DFT results

With B3LYP-D4/C-PCM, we obtain for the second transition state in the aqueous cleavage of the Sn-N bond of Sn(OH)3-NHSn(OH)3 (a cluster model of the oxidised surface of a nitride of Sn) by H2O2 (keeping its O-O bond) (3 further explicit waters, etchant at 1 mol/L, a path on which the metal first binds the new group; at this point: Sn-N breaks and H transfer) a Sn-N distance (bond to the leaving group) of 3.083 Å and a magnitude of the imaginary frequency of 71 cm-1.